First-principles data

Within HSE, W_As in Cu₃AsS₄ [Pmn2₁] (on 1 of 4 sublattice sites) (remark: doubtful: it includes the strain energy of another functional's geometry) is found to have a substitutional energy of 0.10 eV. Within r2SCAN+rVV10, Ga_Au in AuPt₃Sr₂Si₄ [P4̄m2] (on 1 of 4 sublattice sites) is found to have a substitutional energy of -0.01 eV. O_N in WCa₃N₃ [P6₃/m] (on 1 of 12 sublattice sites) was studied in r²SCAN, where its substitutional energy equals -2.14 eV. Li_Cu in Cu₂Ti₄O [Fd3̄m] (on 1 of 8 sublattice sites) was studied in GGA-PBEsol, where its substitutional energy equals 1.16 eV. Within r²SCAN, Ag_Mg (site 5 of 7) in AlZrMg₁₄ [Amm2] (on 1 of 28 sublattice sites) is found to have a substitutional energy of -0.33 eV. Pd_Pt in PtFeRuV [Pmmm] (on 1 of 8 sublattice sites) was studied in MACE-MPA-0 (machine-learned potential), where its substitutional energy equals 0.74 eV. Within HSE, Te_S in SnS₂ (stannic sulfide) [Fd3̄m] (on 1 of 32 sublattice sites) is found to have a substitutional energy of 0.75 eV. Within r2SCAN-L, Bi substituting for Si (4-fold site) in Sr2Pd4ZnSi3 [P-4m2] (1 in 12) (remark: doubtful: it includes the strain energy of another functional's geometry) is found to have a substitutional energy of 0.19 eV.